Calculated properties

Zn3O4 (Fd-3m) was studied in PBEsol, where its near-Fermi-level density of states (DOS, window half-width ≈ 0.4 eV) equals 0.813 states/eV per atom. hexagonal NbW$_3$S$_8$ (P$\bar{6}$m2, No. 187) (ε$_{biax}$ = +2.4% in the (0001) plane, all other strains zero) was studied in revPBE (remark: doubtful: the average over energy may be far from the value at the Fermi level itself, and can even change the other way), where its near-Fermi-level density of states (DOS, window half-width ≈ 0.4 eV) equals 0.190 states/eV per atom. Within r2SCAN, TaNb3W4Mo4 (Cm) (remark: doubtful: the k-mesh, or the interpolation on it, may be too coarse) is found to have a near-Fermi-level density of states (DOS, window half-width ≈ 0.4 eV) of 0.532 states/eV per atom. Within LDA, GaB5N3P3 (P3m1) (at 1.5 GPa) is found to have a near-Fermi-level density of states (DOS, window half-width ≈ 0.4 eV) of 0.101 states/eV per atom. cubic ZnNi$_2$O$_4$ (Fd$\bar{3}$m, No. 227) (ISPIN = 1) was studied in AM05 (remark: doubtful), where its near-Fermi-level density of states (DOS, window half-width ≈ 0.4 eV) equals 0.826 states/eV per atom. rhombohedral WRu (R$\bar{3}$m, No. 166) was studied in PBEsol, where its near-Fermi-level density of states (DOS, window half-width ≈ 0.4 eV) equals 0.919 states/eV per atom. orthorhombic AlTa$_2$C$_3$ (Cmcm, No. 63) (keeping the HfTa$_2$C$_3$ lattice) was studied in PBEsol, where its near-Fermi-level density of states (DOS, window half-width ≈ 0.4 eV) equals 0.210 states/eV per atom. delta-molybdenum mononitride (P6$_3$mc, No. 186) was studied in PBE, where its near-Fermi-level density of states (DOS, window half-width ≈ 0.4 eV) equals 0.404 states/eV per atom. trigonal TiTa$_2$AlC$_2$ (P3m1, No. 156) was studied in LAK, where its near-Fermi-level density of states (DOS, window half-width ≈ 0.4 eV) equals 0.310 states/eV per atom. Within PBEsol, orthorhombic CoNi$_3$Si$_8$ (Cmmm, No. 65) (-0.8% [010] uniaxial strain) is found to have a near-Fermi-level density of states (DOS, window half-width ≈ 0.4 eV) of 0.191 states/eV per atom, an energy difference ΔE with respect to the unstrained lattice of 0.387 meV atom⁻¹ and a uniaxial stress σ (positive in tension) of -1.074 GPa. monoclinic Ti$_3$Pd$_4$NiSi$_8$ (Pm, No. 6) was studied in LDA, where its near-Fermi-level density of states (DOS, window half-width ≈ 0.4 eV) equals 0.441 states/eV per atom. monoclinic NbW$_3$S$_4$Se$_4$ (Pm, No. 6) (+0.75% [010] uniaxial strain) was studied in PBE, where its near-Fermi-level density of states (DOS, window half-width ≈ 0.4 eV) equals 0.240 states/eV per atom. Within optB88-vdW, trigonal HfNbSi$_2$C$_4$ (P3m1, No. 156) (-0.75% [0001] uniaxial strain) is found to have a near-Fermi-level density of states (DOS, window half-width ≈ 0.4 eV) of 0.272 states/eV per atom, an energy difference ΔE with respect to the unstrained lattice of 0.572 meV atom⁻¹ and a uniaxial stress σ (positive in tension) of -1.867 GPa. Within PBEsol, orthorhombic ordered Hf$_{0.5}$Ti$_{1.5}$N (Pmn2$_1$, No. 31) (ε$_{biax}$ = -1.2% in the (001) plane) is found to have a near-Fermi-level density of states (DOS, window half-width ≈ 0.4 eV) of 0.503 states/eV per atom, an energy difference ΔE with respect to the unstrained lattice of 4.038 meV atom⁻¹ and a direction-averaged in-plane stress σ$_{ip}$ (positive for tension) of -4.081 GPa. trigonal In$_4$YSb$_3$N$_8$ (P3m1, No. 156) was studied in revTPSS, where its near-Fermi-level density of states (DOS, window half-width ≈ 0.4 eV) equals 0.160 states/eV per atom. Within r2SCAN+rVV10+SOC, orthorhombic Nb$_5$B$_6$ (Cmmm, No. 65) is found to have a near-Fermi-level density of states (DOS, window half-width ≈ 0.4 eV) of 0.268 states/eV per atom.